## a regular C-C bond with added F near the interface of SiO2 on the polar faces of 4H-SiC (model 4), 1.1 Å into the 4H-SiC from interface 1, the Si face, (0001), of 4H-SiC against SiO2
r²SCAN results
remark: one site in one model; the passivant doesn't stay bonded at the defect; the defect moves or rebonds away from this site; not checked against measurements
binding energy of F (positive for bound) referenced to the F interstitial 7.2 Å deep in 4H-SiC, EF at the valence-band maximum of 4H-SiC: 3.26 eV